Computed values

compound, system, theory, remark, "highest occupied level relative to that of the polar Pca2_1 phase, aligned at the anions [eV]", "CBM relative to the polar Pca21 phase's CBM, anion-aligned [eV]"
t-phase ZrO2 (P42/nmc) with 18.8% Tm (cation-site basis) and 4.69% compensating O vacancies (O-site basis), "stress-free, one quasi-random Zr26Tm6O61 cell", HSE06 on r2SCAN+rVV10 geometries, not checked against measurements; the polar phase is strongly distorted; nearer to cubic than to tetragonal; 4f levels left out, 0.01, 0.30
"Ho:HfO2 in the antipolar Pbca phase, 6.25 cation% Ho, with compensating V_O on 1.56% of O sites", "stress-free, one quasi-random Hf30Ho2O63 cell", HSE06 on r2SCAN+rVV10 geometries, not checked against measurements; 4f levels left out, -0.12, 0.44
antipolar orthorhombic Pbca HfO2 with cation fractions of 6.25% strontium and 6.25% molybdenum, "stress-free, one quasi-random Hf28Sr2Mo2O64 cell", HSE06 on r2SCAN+rVV10 geometries, not checked against measurements, 0.08, -0.14
t-phase Hf0.5Zr0.5O2 (P42/nmc) with 6.25% Tb (cation-site basis) and 1.56% compensating O vacancies (O-site basis), "stress-free, one quasi-random Hf15Zr15Tb2O63 cell", HSE06 on r2SCAN+rVV10 geometries, not checked against measurements; 4f levels left out, -0.10, 0.82